Computed values

Within r2SCAN+U, Sr3Cr(BO3)3 in #148 (T/K = 600) is found to have a frequency at 50% cumulative lattice thermal conductivity for 100 nm grains of 63 1/cm and a frequency at 90% cumulative lattice thermal conductivity for 100 nm grains of 206 1/cm.
Within DFT-r2SCAN, La5Y3O12 in #24 (remark: signs depend on the cell's orientation) is found to have an electronic contribution to the electro-optic coefficient r41 of 0.13 pm/V, an electronic contribution to the electro-optic coefficient r52 of 0.13 pm/V and an electronic contribution to the electro-optic coefficient r63 of 0.13 pm/V.
Within r2SCAN+rVV10, CuGaBrCl3 in #1 (T/K = 300) is found to have a κL of 0.80 W/m-K, a phonon thermal conductivity of the isotopically pure crystal of 0.80 W/m-K, a lattice thermal conductivity at a crystallite size of 100 nm of 0.65 W/m-K, a lattice component of thermal diffusivity of 0.51 mm²/s, a constant-volume volumetric heat capacity ρc_v of 1.57 MJ/(m³ K) and an anharmonic phonon linewidth as a percentage of phonon frequency (weighted by heat capacity) of 7.4.
Ag5SbS4 in Cmc21 was studied in DFT-r2SCAN, where its minimum antimony–sulfur bond distance d_min equals 2.45 Å and its minimum silver–sulfur bond distance d_min equals 2.48 Å.